formula  case  theory  shortest W-Ru distance [Å]  shortest W-Al distance [Å]  Bader charge of the W solute [e]  expansion normal to the boundary, relative to the clean one [Å]
W substituting for Al at the Σ3 (112)[1-10] symmetric tilt grain boundary in CsCl-type RuAl  1.15 solute atoms per nm²  DFT (r2SCAN)  2.53  3.02  0.86  0.03